First-principles data

formula  case  theory  central atom–ligand distance d(Sr–Cl) [angstrom]  Cl–Sr–Cl valence angle [°]
gaseous SrCl2⁺  doublet, cation of: strontium dichloride  ωB97X-D3(BJ)  2.628  60